First-principles data

compound, system, method, remark, "net impact-induced energy change after slab relaxation, counting departed species at rest and taking the unimpacted slab plus free projectile as zero [eV]"
clean monoclinic HfO₂(1̄11) surface, "one impact of a neutral 50 eV Ne atom, incident along the normal, aimed at a point 0.1 Å from the highest Hf atom, on a line that passes 1.69 Å from O at the top and 0.10 Å from Hf 0.9 Å below the top, slab at 0 K", RPBE on r²SCAN geometries, "not checked against measurements; the pseudopotentials make the closest collision's repulsion too high; one trajectory, not a mean; too near zero to tell its sign", -0.04
"Si(100)-(2×1), with one Cl on each dimer atom", "one impact of a neutral 35 eV Ar atom, incident along the normal, aimed at a point 0.1 Å from the highest Si atom, on a line that passes 0.75 Å from Cl 1.9 Å above the top and 0.10 Å from Si at the top, slab at 0 K", r²SCAN+rVV10 on r²SCAN geometries, "not checked against measurements; one trajectory, not a mean", 4.71